Calculated properties

r²SCAN on HSE06 geometries run on wurtzite GaN (P6_3mc, hexagonal), N_i-Al_Ga complex, charge +1, spin 1, about Cs symmetry, nucleus: Ga with 4 N at 1.90 to 1.98 Å, 2.68 Å from the atom with the most spin finished: ⁶⁹Ga quadrupolar coupling constant CQ = 45.5 MHz, local spin population from Voronoi analysis = 0.032 electrons